anatase TiO2 (I41/amd) with Ta on 3.12% of the Ti sites (9.1×10²⁰ cm⁻³), periodic array of neutral dopants, at the undoped r2SCAN lattice, no spin-orbit coupling by TASK on r2SCAN geometries (remark: the same calculation in HSE06 missed its lab check) → optical effective mass m*_opt from rigidly filling the undoped host's conduction band with as many electrons 0.911 m0, unscreened plasma frequency ħω_p (rigid-band model of the undoped host, same electron density) 1.18 eV
amorphous In-Zn oxide (In:Zn = 1:1), O atom (of a hydroxyl; neighbours In at 2.26 Å (which has 5 O), In at 2.27 Å (6 O), In at 2.37 Å (6 O); H at 0.978 Å; 0.98 Å from the defect) at interstitial H (charge +1; as a hydroxyl; nearest metals In at 2.6 Å, In at 2.7 Å, In at 2.7 Å, In at 2.8 Å and In at 2.9 Å) by r2SCAN ΔSCF (remark: a learned potential made the glass; without the cell's charged background, about 0.2 eV higher per unit of positive charge) → oxygen 1s core-level binding energy minus its mean value in the film without defects 1.98 eV
HZO [Pc], point defect Mn_{Hf}, polar orthorhombic phase, Hf and Zr in alternate (001) planes, charge 0, spin 3/2, about C1 symmetry, nucleus: O with 1 Mn at 1.85 Å and 2 Zr at 2.06 to 2.23 Å, 1.85 Å from the atom with the most spin by HSE06 hybrid DFT → isotropic hyperfine parameter a for ¹⁷O -0.58 MHz, ¹⁷O anisotropic hfi parameter (A∥ − a)/2 5.15 MHz, ¹⁷O quadrupole coupling constant -5.41 MHz, η 0.42, Voronoi atomic spin population ρ -0.012 electrons, atomic p spin population ρp (PAW sphere) -0.024 electrons
monoclinic HfO2 [P21/c], interstitial Ir, charge +2, spin 1/2, about Ci symmetry, nucleus: O with 3 Hf at 2.04 to 2.12 Å, 4.99 Å from the atom with the most spin, mean of 2 alike by r2SCAN on HSE06 geometries (remark: in a test radical the isotropic part was over 25% off the all-electron value) → isotropic hyperfine parameter a for ¹⁷O -1.68 MHz, ¹⁷O anisotropic hfi parameter (A∥ − a)/2 -0.89 MHz
gas-phase reaction SnCl2 + HI → SnClI + HCl by ωB97X-D3(BJ) → d(Sn–I) of the new bond in the first product 2.67 angstrom, Mayer bond order of the first product's new tin–iodine bond 1.12, Hirshfeld stockholder charge on the first product's tin atom 0.42 e, length of the newly formed H–Cl bond in the second product 1.28 angstrom, MBO(H–Cl) for the new bond in the second product 0.99
reaction Ru(hfac)2(CO)2* + O* → Ru(hfac)2(CO)* + CO2* on Ru(0001), hfac: hexafluoroacetylacetonate by optB88-vdW//rev-vdW-DF2 (remark: the same calculation in rev-vdW-DF2 missed its lab check; a lower path, on which other bonds change too, may exist) → ΔE‡ from the separately adsorbed reactants 1.98 eV
CH2NH* → CH2N* + H* over the clean Al-terminated D023-ZrAl3(110) surface by harmonic transition-state theory on optB88-vdW//rev-vdW-DF2 (remark: the same calculation in rev-vdW-DF2 missed its lab check on barriers) → log10 of the forward rate constant in s⁻¹ at 200 °C 3.2, log10 of the forward rate constant in s⁻¹ at 300 °C 5.0, log10 of the forward rate constant in s⁻¹ at 400 °C 6.2, log10 of the reverse rate constant in s⁻¹ at 300 °C, per site at unit coverages -0.6, log₁₀ of the surface reaction probability per collision from the gas phase at 300 °C 0.0
Sn adatom on bare GaN(10-10) by r2SCAN+rVV10 → shortest distance to an N atom at the transition state of the lowest-barrier hop 2.15 angstrom, adatom z coordinate at the saddle point of the easiest hop, with the clean surface's topmost atom at z = 0 1.80 angstrom, net atomic charge from Bader analysis at the saddle of the easiest hop 0.55 e, unsigned Hirshfeld spin moment of the adatom in the transition state for the easiest hop 0.06 μB